{"formula": "ordered SnS1.5Se0.5", "sg": "Pm", "xc": "DFT-LDA", "energy relative to the ordered Cm structure [meV per atom]": -0.223}
{"formula": "AgGaSeSO8", "sg": "C2/m", "case": "C2/m order with 0% unlike pairs", "xc": "HSE06 hybrid DFT", "remark": "doubtful: it includes the strain energy of another functional's geometry", "energy relative to the ordered Cm structure [meV per atom]": 1.090}